First-principles data

| formula | symmetry | theory | result | experimental value |
|---|---|---|---|---|
| SnSi4C3Ge2 | P3m1, #156 | PW91 | computed band-gap energy 0.00 eV | - |
| monoclinic Ga2O3 | - | HSE06@PBE | computed width of the largest electronic gap close to EF 4.009 eV; computed HOMO-LUMO gap 4.009 eV | band gap = 4.7 eV (β) |